Simulation summary

γ-CuMoO4 (space group P-1)
functional: r2SCAN+U
enthalpy of formation: -1.5 eV/atom

Sc3GeN3 (space group Cm), no spin
functional: DFT (r2SCAN)
enthalpy of formation: -1.6 eV/atom

ScPdAl (space group Pnma)
functional: DFT (r2SCAN)
enthalpy of formation: -0.9 eV/atom

RbY3In2Se6 (space group P-1)
functional: r2SCAN+rVV10
enthalpy of formation: -1.7 eV/atom

Be5O4Te (space group P-421m)
functional: DFT (r2SCAN)
enthalpy of formation: -2.3 eV/atom

YPd₃S₄ (space group Pm3̄n)
functional: DFT (r2SCAN)
enthalpy of formation: -1.0 eV/atom

Mg₂Nb₂O₇ (space group C2/m)
functional: hybrid DFT (HSE06)
enthalpy of formation: -2.8 eV/atom

In₂ThBr₆ (space group C2/c)
functional: r2SCAN+rVV10
enthalpy of formation: -1.4 eV/atom

CsTi₂₄O₆N₂₁ (space group C2/m)
functional: DFT (r2SCAN)
enthalpy of formation: -2.1 eV/atom

Li2TlMgSbSe4 (space group P3m1)
functional: r2SCAN+rVV10
enthalpy of formation: -0.9 eV/atom

In₂Se₂S (space group I4₁/amd)
functional: r2SCAN+rVV10
enthalpy of formation: -0.7 eV/atom

LaThRu₂ (space group I4̄m2)
functional: DFT (r2SCAN)
enthalpy of formation: -0.3 eV/atom